[r²SCAN] GeNi₃Si₅ in P3m1, #156: magnetic moment = 0.00 μB/atom
[HSE06] AlO₃Sc in Pnma, #62: calculated minimum vertical gap between the valence and conduction bands = 6.66 eV, density = 3.53 g/cc, formation energy ΔEcp relative to the most competing phases = 6 meV atom⁻¹; vs experiment: AlO3Sc (perovskite, Pnma): density = 4.28 g/cm³